Computed values

We ran r2SCAN+U on MgVO2 [R-3m] and found that its density is 4.61 g cm⁻³ and its formation energy with respect to competing phases is -1 meV atom⁻¹. We ran DFT-r2SCAN on Mg2Ag3 [P2/m] and found that its density is 6.87 g cm⁻³, its formation energy with respect to competing phases is 38 meV atom⁻¹, its cohesive energy Ec is 2.55 eV atom⁻¹ and its density of states at the Fermi level is 0.28 per eV per atom. When CrSCl [Pnma] is calculated with DFT-PBE, the density is 3.24 g cm⁻³, the formation energy with respect to competing phases is 60 meV atom⁻¹ and the cohesive energy Ec is 3.74 eV atom⁻¹. When Pt2CuCd [P4/mmm] is calculated with DFT-r2SCAN, the density is 15.50 g cm⁻³, the formation energy with respect to competing phases is 16 meV atom⁻¹, the cohesive energy Ec is 4.36 eV atom⁻¹ and the density of states at the Fermi level is 0.36 per eV per atom. When Eu3(OH)F5 [Cm] is calculated with DFT-r2SCAN, the density is 6.28 g cm⁻³, the formation energy with respect to competing phases is 86 meV atom⁻¹, the cohesive energy Ec is 5.12 eV atom⁻¹ and the density of states at the Fermi level is 0.08 per eV per atom. As measured, FeMoO4 (β (MnMoO4 type, monoclinic), C2/m) has a density of 4.368 g/cm³ (X-ray density). When iron(II) molybdate [I41/a] is calculated with DFT-r2SCAN, the density is 5.49 g cm⁻³, the formation energy with respect to competing phases is 112 meV atom⁻¹ and the cohesive energy Ec is 5.43 eV atom⁻¹. When LiAu2RhO4 [P2/m] is calculated with DFT-r2SCAN, the density is 9.90 g cm⁻³, the formation energy with respect to competing phases is 26 meV atom⁻¹ and the density of states at the Fermi level is 0.42 per eV per atom. When LiMnF3 [R3c] is calculated with r2SCAN+U, the density is 3.60 g cm⁻³. We ran DFT-r2SCAN on BaRh5SnGe2 [Cmcm] and found that its density is 8.97 g cm⁻³, its cohesive energy Ec is 5.01 eV atom⁻¹ and its density of states at the Fermi level is 0.86 per eV per atom. We ran DFT-r2SCAN on NaNi3CoO5 [P2/m] and found that its density is 6.10 g cm⁻³, its formation energy with respect to competing phases is 56 meV atom⁻¹ and its cohesive energy Ec is 4.68 eV atom⁻¹. When strontium selenogallate [Cccm] is calculated with DFT-PBE, the density is 4.62 g cm⁻³, the formation energy with respect to competing phases is -47 meV atom⁻¹ and the cohesive energy Ec is 3.54 eV atom⁻¹. We ran DFT-r2SCAN on LuThTaO6 [P-1] and found that its density is 9.77 g cm⁻³ and its cohesive energy Ec is 7.63 eV atom⁻¹. When NaInS [P4/nmm] is calculated with DFT-r2SCAN, the density is 3.81 g cm⁻³ and the formation energy with respect to competing phases is 225 meV atom⁻¹. When V5GaB2 [I4/mcm] is calculated with DFT-r2SCAN, the density is 6.29 g cm⁻³, the cohesive energy Ec is 5.38 eV atom⁻¹ and the density of states at the Fermi level is 0.48 per eV per atom. When Cs2AgCuO2 [Fmmm] is calculated with DFT-r2SCAN, the density is 5.03 g cm⁻³, the formation energy with respect to competing phases is -4 meV atom⁻¹ and the cohesive energy Ec is 3.28 eV atom⁻¹. When K4Ta6O17 [Amm2] is calculated with DFT-r2SCAN, the density is 7.13 g cm⁻³, the formation energy with respect to competing phases is 32 meV atom⁻¹ and the cohesive energy Ec is 6.64 eV atom⁻¹. When Cu2NiSnO4 [P2/m] is calculated with r2SCAN+U, the density is 6.29 g cm⁻³ and the formation energy with respect to competing phases is 17 meV atom⁻¹. We ran DFT-r2SCAN on BaCo5Ga6 [P6/mmm] and found that its density is 7.14 g cm⁻³, its formation energy with respect to competing phases is 214 meV atom⁻¹, its cohesive energy Ec is 3.62 eV atom⁻¹ and its density of states at the Fermi level is 0.47 per eV per atom. When LiMnTe2 [I-42d] is calculated with DFT-r2SCAN, the density is 4.32 g cm⁻³, the formation energy with respect to competing phases is 134 meV atom⁻¹, the cohesive energy Ec is 2.95 eV atom⁻¹ and the density of states at the Fermi level is 0.40 per eV per atom. We ran r2SCAN+rVV10 on Sr(OH)F·H2O [Pmc21] and found that its density is 3.43 g cm⁻³, its formation energy with respect to competing phases is 21 meV atom⁻¹ and its cohesive energy Ec is 4.30 eV atom⁻¹. When PdSeS [Cc] is calculated with r2SCAN+rVV10, the density is 5.59 g cm⁻³, the formation energy with respect to competing phases is 39 meV atom⁻¹ and the cohesive energy Ec is 3.70 eV atom⁻¹. We ran r2SCAN+rVV10 on Cu2Ni6O7(OH)2 [C2/m] and found that its density is 6.29 g cm⁻³, its formation energy with respect to competing phases is 24 meV atom⁻¹ and its cohesive energy Ec is 4.66 eV atom⁻¹. When Hf9S [P-6m2] is calculated with r2SCAN+rVV10, the density is 12.77 g cm⁻³, the formation energy with respect to competing phases is 27 meV atom⁻¹, the cohesive energy Ec is 6.66 eV atom⁻¹ and the density of states at the Fermi level is 0.54 per eV per atom. When RbNb2O4 [Pmm2] is calculated with DFT-r2SCAN, the density is 5.21 g cm⁻³, the formation energy with respect to competing phases is 14 meV atom⁻¹, the cohesive energy Ec is 6.14 eV atom⁻¹ and the density of states at the Fermi level is 0.30 per eV per atom.